Computed values

- hexagonal Ru$_{5}$Ir in P-62m, no. 189, (10-10)-oriented surface, d$_{slab}$ = 12.1 Å: HSE06 (remark: doubtful: it includes the strain energy of another functional's geometry) surface formation energy 3.92 J/m²
- Ti6Ni7Al16 in Fm-3m, Co substituting for Ni (site 1 of 2), 1 in 7: PBEsol near-Fermi-level density of states (DOS, window half-width ≈ 0.4 eV) 0.415 states/eV per atom
- In4GaP4As in Imm2: HSE06 theoretical direct band gap 1.220 eV
- tetragonal Na$_{3}$BrI$_{2}$ in I4/mmm, no. 139: PET-OMAD-S (machine-learned potential) (remark: without LO-TO splitting) highest optical phonon frequency at Γ 158 1/cm
- triclinic PdPt$_{3}$Te$_{7}$Se in P1, no. 1: MACE-MPA-0 (machine-learned potential) Hill shear modulus 25.14 GPa, Young's modulus (Voigt–Reuss–Hill average) 67.45 GPa, highest Γ-point phonon frequency of the simulation cell 141.1 1/cm, ΔE$_{mix}$ vs. R-3 PdPt$_{3}$Se$_{8}$ and R-3 PdPt$_{3}$Te$_{8}$ -0.688 meV atom⁻¹, ν$_{H}$ 0.342, polycrystalline P-wave velocity 3.332 km s⁻¹
- Zn4Sb3PI4 in Cm: HSE06+D3(BJ) onset energy of strong light absorption (abs. coeff. 10/μm) 2.567 eV, reflectance (589 nm) 26.50 %, refractive index at 589 nm 3.121, k (589 nm) 0.054, refractive index at 193 nm 1.492, k (193 nm) 2.103
- trigonal TaSeTe in P3m1, no. 156, nanosheet, 1-layer slab: r²SCAN+SOC near-Fermi-level density of states (DOS, window half-width ≈ 0.2 eV) 0.693 states/eV per atom
- NiCu2Al in R3m: PBEsol enthalpy of formation -0.10 eV atom⁻¹